We ran HSE06 hybrid DFT on barium hexafluororhodate(IV) (BaRhF6) (R-3m, #166) and found that its maximum magnitude of the atomic-sphere moment μ(Rh) is 0.62 μ_B.
When CuInHfTe3 (Cmcm, #63) is calculated with r2SCAN+rVV10 shifted to the HSE06 gap, the refractive index n (λ → ∞) is 4.36, the high-frequency dielectric constant ε∞ is 19.0, the refractive index at a wavelength of 589 nm is 4.71, the static electronic birefringence is 0.593, the optical anisotropy Δn (589 nm) is 0.831 and the photon energy at which the direct absorption coefficient reaches 1 μm⁻¹ is 0.47 eV.
When Rh4SnGe3 (Pm, #6) is calculated with r2SCAN meta-GGA, the single-crystal elastic constant C46 is -3.4 GPa.
When IrCu8 (I4/mmm, #139) is calculated with r2SCAN meta-GGA, the mean Bader atomic volume of iridium is 17.3 Å^3 and the mean Bader atomic volume of copper is 11.1 Å^3.